Task: estimate the r2SCAN+rVV10 result for Cs2NpSe2Br2 (space group I4/mmm).
Answer: mean atomic volume 39 Å³/atom

Q: What does DFT (r2SCAN) give for Ge6 N1 Nb10 (space group P-31m)?
A: The E_form is -0.7 eV atom⁻¹.

Q: What does DFT (r2SCAN) give for Cr1 Mo1 Si4 (space group P4/mmm)?
A: The maximum ρλ over the transport axes is 98.9 ×10⁻¹⁶ Ω m².

Task: estimate the hybrid DFT (HSE06) result for Y3Zr3TaN8 (space group R-3m).
Answer: calculated bandgap 0.0 eV

Q: What does r2SCAN+U give for NaGa2UI8 (space group P2/m)?
A: The number of electrons in occupied 4s states per Ga atom is 1.7, the normalized first moment of the occupied Ga 4s projected density of states about E_F is -4.13 eV, the number of electrons in occupied 4p states per Ga atom is 1.3, the number of electrons in occupied 6d states per U atom is 2.3, the number of electrons in occupied 5f states per U atom is 2.9 and the normalized first moment of the occupied U 5f projected density of states about E_F is -1.39 eV.

Q: What does DFT (r2SCAN) give for AgZnGa2 (space group C2/c)?
A: The R(450 nm) is 76 %, the R(550 nm) is 78 %, the R(633 nm) is 78 % and the R(650 nm) is 78 %.

Task: estimate the DFT (r2SCAN) result for Ga1 O4 Ta1 (space group I4₁md).
Answer: second-order elastic constant C11 454 GPa, second-order elastic constant C12 50.6 GPa, second-order elastic constant C13 165 GPa, second-order elastic constant C33 440 GPa, second-order elastic constant C44 109 GPa and second-order elastic constant C66 53.7 GPa

Q: What does DFT (r2SCAN) give for Sr2NiZn3 (space group Pmm2)?
A: The free-carrier plasma frequency is 5.00 eV, the v_F,rms is 6.45 ×10⁵ m/s, the electrical resistivity times electron MFP is 13.5 ×10⁻¹⁶ Ω m², the ħω_p,min is 4.22 eV, the plasma frequency along the direction where it is highest is 5.63 eV and the ρλ along the most favorable axis is 11.0 ×10⁻¹⁶ Ω m².

Q: What does DFT (r2SCAN) give for Ga1 Y8 Zn2 (space group C2/m)?
A: The second-order elastic constant C46 is -1.8 GPa.

Task: estimate the r2SCAN+U result for Li2UPuBr8 (space group P2/m).
Answer: E_form -1.8 eV atom⁻¹

Q: What does DFT (r2SCAN) give for Ag1 Al4 Ca1 (space group Cmcm)?
A: The free-carrier plasma frequency is 4.37 eV, the v_F,rms is 8.11 ×10⁵ m/s, the electrical resistivity times electron MFP is 22.2 ×10⁻¹⁶ Ω m², the ħω_p,min is 3.32 eV, the plasma frequency along the direction where it is highest is 5.56 eV and the ρλ along the most favorable axis is 14.6 ×10⁻¹⁶ Ω m².

Q: What does DFT (r2SCAN) give for YNi3Si3 (space group I4/mmm)?
A: The nearest-neighbour bond length d(Ni–Si) is 2.28 Å and the nearest-neighbour bond length d(Y–Si) is 3.00 Å.